Simulation summary

[HSE06 hybrid DFT] RbLiCd2Bi2 (space group P-3m1): theoretical band-gap energy = 0.00 eV
[HSE06 hybrid DFT] Ba2BiLuO6 (space group Fm-3m): theoretical band-gap energy = 3.43 eV